Calculated properties

cubic zinc sulfide ZnS (F-43m), under uniaxial tension along [110], all other stress components relaxed by DFT (PBEsol) (remark: not checked against measurements) -> critical engineering strain ε_c at peak tensile stress 25 %
cubic magnesium aluminum oxide MgAl2O4 (Fd-3m), spinel-type structure, tensile loading in the [110] direction, remaining stresses relaxed to zero by RPBE (remark: not checked against measurements; in r2SCAN an instability sets in before the peak) -> critical engineering strain ε_c at peak tensile stress 32.5 %
cubic cobalt silicide CoSi (P213), B20 structure, relaxed tension in the [100] direction by RPBE (remark: not checked against measurements) -> critical engineering strain ε_c at peak tensile stress 25 %
NbAl3 (I4/mmm), D022 structure, in tension along [001], other stresses relaxed by RPBE (remark: not checked against measurements; in r2SCAN an instability sets in before the peak) -> critical engineering strain ε_c at peak tensile stress 25 %